Simulation summary

AgCu$_2$Pt intermetallic (I$\bar{4}$m2, no. 119) by r²SCAN => ρ$_{calc}$ 12.79 g cm⁻³, average nearest-neighbour interatomic distance 2.673 Å, lattice parameter a 3.780 Å, unit-cell edge length c 7.814 Å, Pt-site bond length averaged over the 12 nearest neighbours 2.703 Å
A15 trimolybdenum silicide by HSE => density of electronic states g(E) within roughly 0.2 eV on either side of the Fermi level 0.342 states/eV per atom
cubic perovskite CsMgCl3 (Pm-3m), at 2 GPa by GGA-PBEsol => low-frequency dielectric constant 7
barium strontium fluoride (BaSrF$_4$) (P4/mmm, no. 123), 1:1 superlattice by HSE06+BSE => exciton binding energy (lowest direct state) 1.444 eV, energy of the lowest optically active exciton 7.296 eV, RI at 589 nm (incl. excitons) 1.602
Mg4CuTl (I422) by r²SCAN => ρ$_{calc}$ 4.830 g cm⁻³, average nearest-neighbour interatomic distance 2.832 Å, lattice parameter a 6.808 Å, unit-cell edge length c 5.417 Å, Cu-site bond length averaged over the 10 nearest neighbours 2.857 Å
In$_7$Al intermetallic (Fm$\bar{3}$m, no. 225) by LDA => V/N 24 Å³ per atom
rubidium strontium antimonide (RbSrSb) (P4/nmm, no. 129) by PET-OMat-S (machine-learned potential) => E$_f$ -0.8 eV per atom
1T-PdSe2 (P-3m1) by LDA => density of electronic states g(E) within roughly 0.2 eV on either side of the Fermi level 0.410 states/eV per atom, ⟨v$_F$⟩ 5.893 10⁵ m/s
AlB$_2$N$_2$P (I$\bar{4}$m2, no. 119) by LDA => isotropic aggregate V$_S$ 7.311 km/s, θ$_D$ from elastic constants 1148 K
La$_2$CuAl$_3$ intermetallic (Cm, no. 8) by rVV10 => density of electronic states g(E) within roughly 0.2 eV on either side of the Fermi level 0.502 states/eV per atom
cadmium yttrium lead oxide (CdY$_2$PbO$_6$) (R3, no. 146) by r²SCAN => V/N 14 Å³ per atom
indium arsenate (I4$_1$/a, no. 88) by GGA-PBEsol (remark: doubtful) => orientationally averaged effective hole mass (harmonic average) 2.834 mₑ